[r²SCAN+rVV10] near-interface Ge DB (three O back bonds) in nitrided GeO2 on Ge(001), 5.1 Å into the amorphous GeO2 from interface 1, total charge 0, reaction: Ge• + HF → Ge-F + H (remark: one path at one site in one model; the released atom ends up bonded, not free; not checked against measurements): energy of the initial state relative to the neutral dangling bond alone and HF in the gas = -0.54 eV, energy of the transition state relative to the neutral dangling bond alone and HF in the gas = 1.07 eV, energy of the final state relative to the neutral dangling bond alone and HF in the gas = -0.62 eV
[DFT (r2SCAN)] a Si dangling bond (backed by three C) near the interface of SiO2 on 4H-SiC(1-100), 0.2 Å into the 4H-SiC from interface 1, total charge 0, reaction: Si• + HF → Si-F + H (remark: one path at one site in one model; the released atom ends up bonded, not free; not checked against measurements): energy of the initial state relative to the neutral dangling bond alone and HF in the gas = -0.41 eV
[r²SCAN+rVV10] Si•(O₂Si) dangling bond near the Si(111)/SiO2 boundary, 1.4 Å into the amorphous SiO2 from interface 1, total charge 0, reaction: Si• + HF → Si-F + H (remark: one path at one site in one model; the released atom ends up bonded, not free; not checked against measurements): energy of the initial state relative to the neutral dangling bond alone and HF in the gas = -0.36 eV, energy of the transition state relative to the neutral dangling bond alone and HF in the gas = -0.25 eV
[DFT (r2SCAN)] three-coordinated Si defect (2 × Si, 1 × O neighbors) near the interface of Si(001) with HfSiO4, 0.7 Å into the Si from interface 1, the upper (001) face of Si against HfSiO4, total charge 0, reaction: Si• + HF → Si-F + H (remark: one path at one site in one model; the released atom ends up bonded, not free; not checked against measurements): energy of the initial state relative to the neutral dangling bond alone and HF in the gas = -0.32 eV, energy of the transition state relative to the neutral dangling bond alone and HF in the gas = 0.64 eV, energy of the final state relative to the neutral dangling bond alone and HF in the gas = -1.20 eV
[LC-ωPBE] near-interface Ga dangling bond with three N back-bonds at HfO2/GaN(0001), 0.7 Å into the GaN from interface 1, the Ga face, (0001), of GaN against HfO2, total charge 0, reaction: Ga• + HF → Ga-F + H (remark: one path at one site in one model; the released atom ends up bonded, not free; not checked against measurements): energy of the initial state relative to the neutral dangling bond alone and HF in the gas = -0.11 eV, energy of the transition state relative to the neutral dangling bond alone and HF in the gas = 0.58 eV
[DFT (r2SCAN)] a C dangling bond (backed by three C) near the interface of SiO2 on diamond(111), 0.7 Å into the diamond from interface 1, total charge 0, reaction: C• + HF → C-F + H (remark: one path at one site in one model; not checked against measurements): energy of the initial state relative to the neutral dangling bond alone and HF in the gas = -0.22 eV, energy of the transition state relative to the neutral dangling bond alone and HF in the gas = 2.81 eV, energy of the final state relative to the neutral dangling bond alone and HF in the gas = 1.97 eV, reaction energy from separated reactants to separated products = 2.00 eV